Computed values

According to r2SCAN, Pt₂MnSe₃ (P3̄m1) (lattice parameters set to Pt₂HgSe₃ values) has a density of states N(E) averaged over approximately EF ± 0.4 eV of 0.247 states/eV per atom, an electron spin polarization in an energy window around EF of -35.86 % and a max. atomic spin moment ms of 4.521 Bohr magnetons.

At the rev-vdW-DF2 level, HfZrSe₄ (I4̄m2) (remark: without LO-TO splitting) shows a highest Γ-point phonon frequency of 204 cm-1.

According to PBEsol, A15 Cr₃Pt (Pm-3n symmetry before relaxation) has a density of states N(E) averaged over approximately EF ± 0.2 eV of 1.471 states/eV per atom and a relative energy E_rel (reference: P63/mmc structure) of -17.41 meV per atom.

According to MACE-MPA-0 (machine-learned potential), HfWS₈ (P422) has an atomic volume of 19.6 Å^3/atom.